Si27C18O45H54 model of porous organosilicate glass (SiCOH) with two methyls for every three silicon atoms, reaction Si-O + H2S → Si-SH + H-O of one molecule with one Si-O bond, at one 1.63 Å bond picked for a low product, with the attacked Si bonded to 3 O and 1 C, and the leaving O to 2 Si at an angle of 151° to the bond, before the molecule comes by r²SCAN+rVV10 (remark: the glass is a bond-switching model) -> Bader charge on Si at the site of attack 3.16 e, QTAIM charge of the leaving O atom -1.65 e
phosphosilicate glass with one P to eight Si (modelled as Si32P4O74), reaction Si-O + CH3OH → Si-OCH3 + H-O of one molecule with one Si-O bond, at one 1.62 Å bond picked as typical, with the attacked Si bonded to 4 O, and the leaving O to 2 Si at an angle of 131° to the bond, before the molecule comes by r²SCAN+rVV10 (remark: the glass is a bond-switching model) -> Bader charge on Si at the site of attack 3.26 e, QTAIM charge of the leaving O atom -1.62 e
H-free a-SiO_xC_y with 9 at.% C (cell composition Si42C10O64), reaction Si-O + HBr → Si-Br + H-O of one molecule with one Si-O bond, transition state of the attack on Si with 3 O and 1 C neighbours, at one 1.68 Å bond chosen for a low-lying TS, the departing O joined to 2 Si at 125° to the bond by r²SCAN+rVV10 (remark: the glass is a bond-switching model) -> Bader charge on Si at the site of attack 3.06 e, QTAIM charge of the leaving O atom -1.54 e, atoms-in-molecules (AIM) net charge of the molecule's bromine -0.61 e, net atomic charge of the transferred H from Bader analysis 0.58 e
non-crystalline HfSiO4, reaction Si-O + CH3OH → Si-OCH3 + H-O of one molecule with one Si-O bond, one 1.6 Å bond selected for a low-lying TS, attacked Si [4 O], leaving O [1 Si, 1 Hf], angle 151° to the bond, reactant complex by r²SCAN+rVV10 (remark: a learned potential made the glass; other bonds change too) -> Bader charge on Si at the site of attack 3.22 e, QTAIM charge of the leaving O atom -1.48 e, atoms-in-molecules (AIM) net charge of the molecule's oxygen -1.24 e, net atomic charge of the transferred H from Bader analysis 0.66 e
silicon-rich hydrogenated amorphous silicon nitride (SiN:H) with 13% H (modelled as Si52N56H16), reaction Si-H + H2 → Si-H + H2 of one molecule with one Si-H bond, at one 1.48 Å bond picked for a low product, with the attacked Si bonded to 2 H and 2 N, and the leaving H to 1 Si, before the molecule comes by r²SCAN+rVV10 (remark: the glass is a bond-switching model) -> Bader charge on Si at the site of attack 2.90 e, QTAIM charge of the leaving H atom -0.68 e
amorphous Si28B6P4O75 (BPSG, 3 B : 2 P : 14 Si), reaction Si-O + H2S → Si-SH + H-O of one molecule with one Si-O bond, reacted configuration for one typical 1.62 Å bond, starting first shell of attacked Si: 4 O, of departing O: 2 Si, starting angle at O 136° by r²SCAN+rVV10 (remark: the glass is a bond-switching model) -> Bader charge on Si at the site of attack 3.13 e, QTAIM charge of the leaving O atom -1.46 e, atoms-in-molecules (AIM) net charge of the molecule's sulfur -0.81 e, net atomic charge of the transferred H from Bader analysis 0.66 e
amorphous SiOₓ with x = 1.75 (modelled as Si40O70), reaction Si-O + HCl → Si-Cl + H-O of one molecule with one Si-O bond, at one 1.62 Å bond picked as typical, with the attacked Si bonded to 3 O and 1 Si, and the leaving O to 2 Si at an angle of 156° to the bond, before the molecule comes by r²SCAN+rVV10 (remark: the glass is a bond-switching model) -> Bader charge on Si at the site of attack 2.52 e, QTAIM charge of the leaving O atom -1.63 e
densified amorphous SiO2, reaction Si-O + HCl → Si-Cl + H-O of one molecule with one Si-O bond, at one 1.64 Å bond picked for a low transition state, with the attacked Si bonded to 4 O, and the leaving O to 2 Si at an angle of 133° to the bond, at the transition state by r²SCAN+rVV10 (remark: the glass is a bond-switching model; a higher saddle may lie on the way) -> Bader charge on Si at the site of attack 3.22 e, QTAIM charge of the leaving O atom -1.56 e, atoms-in-molecules (AIM) net charge of the molecule's chlorine -0.68 e, net atomic charge of the transferred H from Bader analysis 0.63 e
non-crystalline Si4O5N2, reaction Si-N + H2 → Si-H + H-N of one molecule with one Si-N bond, at one 1.8 Å bond picked for a low transition state, with the attacked Si bonded to 3 N and 1 O, and the leaving N to 3 Si at angles of 88° and 129° to the bond, at the transition state by r²SCAN+rVV10 (remark: a learned potential made the glass) -> Bader charge on Si at the site of attack 3.09 e, QTAIM charge of the leaving N atom -2.17 e, AIM charge on the attacking hydrogen atom from the reactant molecule -0.39 e, net atomic charge of the transferred H from Bader analysis 0.24 e
amorphous SiOCN with 11% H (modelled as Si40O40N18C10H14), reaction Si-N + H2S → Si-SH + H-N of one molecule with one Si-N bond, at one 1.75 Å bond picked for a low product, with the attacked Si bonded to 2 O and 2 N, and the leaving N to 3 Si at angles of 125° and 126° to the bond, before the molecule comes by r²SCAN+rVV10 (remark: the glass is a bond-switching model) -> Bader charge on Si at the site of attack 3.18 e, QTAIM charge of the leaving N atom -2.29 e
a-Si:H with 10 at.% H (H12Si108 model), reaction Si-H + H2S → Si-SH + H2 of one molecule with one Si-H bond, at one 1.5 Å bond picked for a low transition state, with the attacked Si bonded to 1 H and 3 Si, and the leaving H to 1 Si, in the product by r²SCAN+rVV10 (remark: a learned potential made the glass) -> Bader charge on Si at the site of attack 0.45 e, atoms-in-molecules (AIM) net charge of the molecule's sulfur -0.63 e
organosilicate glass (SiCOH) with CH3/Si = 1/3 (Si30C10O55H30 model), reaction Si-O + HBr → Si-Br + H-O of one molecule with one Si-O bond, one 1.65 Å bond screened for a low transition-state energy, first shell of attacked Si: 3 O and 1 C, of leaving O: 2 Si at 122° from the bond, molecule at the site but not yet reacted by r²SCAN+rVV10 (remark: the glass is a bond-switching model) -> Bader charge on Si at the site of attack 3.15 e, QTAIM charge of the leaving O atom -1.62 e, atoms-in-molecules (AIM) net charge of the molecule's bromine -0.19 e, net atomic charge of the transferred H from Bader analysis 0.19 e